{"compound": "Cu3Au-type Pt3Cd", "method": "r2SCAN meta-GGA", "N(EF) [per eV per atom]": 0.99}
{"compound": "Ir4 P3 Zr2", "space_group": "P-62m", "method": "r2SCAN meta-GGA", "N(EF) [per eV per atom]": 0.18}
{"compound": "Ba1 F1 Se2 Sn1", "space_group": "P4/nmm", "method": "r2SCAN+rVV10", "N(EF) [per eV per atom]": 0.31}
{"compound": "Ag1 Ba1 S2", "space_group": "P4/mmm", "method": "r2SCAN+rVV10", "N(EF) [per eV per atom]": 0.26}
{"compound": "Ag2 La2 Mg15", "space_group": "R-3m", "method": "r2SCAN meta-GGA", "N(EF) [per eV per atom]": 0.52}
{"compound": "Pt2Ge3", "space_group": "Pnma", "method": "r2SCAN meta-GGA", "N(EF) [per eV per atom]": 0.21}
{"compound": "Mn2 Nb1 Ta1", "space_group": "P4/mmm", "method": "r2SCAN meta-GGA", "N(EF) [per eV per atom]": 0.27}
{"compound": "B1 Ge2 Hf6", "space_group": "P-62m", "method": "r2SCAN meta-GGA", "N(EF) [per eV per atom]": 0.41}
{"compound": "Ba2AgHfS5", "space_group": "Cmc21", "method": "r2SCAN+rVV10", "N(EF) [per eV per atom]": 0.29}
{"compound": "B1 Pt2", "space_group": "Pnma", "method": "r2SCAN meta-GGA", "N(EF) [per eV per atom]": 0.31}
{"compound": "C1 Cr1 Mn2", "space_group": "P21/m", "method": "r2SCAN meta-GGA", "N(EF) [per eV per atom]": 0.30}
{"compound": "Ta3 W1", "space_group": "Cmmm", "method": "r2SCAN meta-GGA", "N(EF) [per eV per atom]": 0.98}
{"compound": "B20 Ni21 Zn2", "space_group": "I4/mmm", "method": "r2SCAN meta-GGA", "N(EF) [per eV per atom]": 0.27}
{"compound": "B6 Ni3 Tb2", "space_group": "Cmmm", "method": "r2SCAN meta-GGA", "N(EF) [per eV per atom]": 0.31}
{"compound": "Pb2 Pt1 Rb1", "space_group": "Cmcm", "method": "r2SCAN meta-GGA", "N(EF) [per eV per atom]": 0.41}
{"compound": "Ti3Rh2Cu", "space_group": "P4/mmm", "method": "r2SCAN meta-GGA", "N(EF) [per eV per atom]": 0.76}
{"compound": "Rh2 Y4 Zn5", "space_group": "P2/m", "method": "r2SCAN meta-GGA", "N(EF) [per eV per atom]": 0.65}
{"compound": "Au2 Rh1 Sc8", "space_group": "C2/m", "method": "r2SCAN meta-GGA", "N(EF) [per eV per atom]": 0.38}
{"compound": "Sr2Au5Ga2", "space_group": "P4/mmm", "method": "r2SCAN meta-GGA", "N(EF) [per eV per atom]": 0.32}
{"compound": "In6 Ir1 Mg2 Sc2", "space_group": "P4/mmm", "method": "r2SCAN meta-GGA", "N(EF) [per eV per atom]": 0.33}
{"compound": "Co4 Sc1 Ti3", "space_group": "P4/mmm", "method": "r2SCAN meta-GGA", "N(EF) [per eV per atom]": 0.47}
{"compound": "MgFeAl9", "space_group": "P63/mmc", "method": "r2SCAN meta-GGA", "N(EF) [per eV per atom]": 0.42}
{"compound": "Ba7 Na3 Pt2", "space_group": "Cmmm", "method": "r2SCAN meta-GGA", "N(EF) [per eV per atom]": 0.69}
{"compound": "ScMnCoC2", "space_group": "I-4m2", "method": "r2SCAN meta-GGA", "N(EF) [per eV per atom]": 0.47}
{"compound": "In1 Mg4 Sn3", "space_group": "Pmmm", "method": "r2SCAN meta-GGA", "N(EF) [per eV per atom]": 0.37}
{"compound": "Mn1 Ru4 Ta3", "space_group": "Pmmm", "method": "r2SCAN meta-GGA", "N(EF) [per eV per atom]": 0.40}
{"compound": "Mn2Ni3Ge", "space_group": "R-3m", "method": "r2SCAN meta-GGA", "N(EF) [per eV per atom]": 0.62}
{"compound": "Cu1 Pt4 Sb3 Sr2", "space_group": "P-4m2", "method": "r2SCAN meta-GGA", "N(EF) [per eV per atom]": 0.38}
{"compound": "CoIn3", "space_group": "P42/mnm", "method": "r2SCAN meta-GGA", "N(EF) [per eV per atom]": 0.23}
{"compound": "Cu2 Er2 In1", "space_group": "P4/mbm", "method": "r2SCAN meta-GGA", "N(EF) [per eV per atom]": 0.76}
{"compound": "Ir5 Nb4 Ta1", "space_group": "P4/mmm", "method": "r2SCAN meta-GGA", "N(EF) [per eV per atom]": 0.75}
{"compound": "As1 Cr1 O6 Rh1", "space_group": "P-31c", "method": "r2SCAN+U", "N(EF) [per eV per atom]": 0.39}